Computed values

[HSE06] TaPtAl (space group P63/mmc): theoretical band gap = 0.00 eV
[an optimally tuned hybrid with spin-orbit coupling] Y3InN4 (space group I4/mmm): theoretical band gap = 1.74 eV
[G0W0 with spin-orbit coupling] Sr2MgTeO6 (space group I4/m): theoretical band gap = 5.60 eV
[evGW0] Ge3N4 (space group P-43m): theoretical band gap = 3.59 eV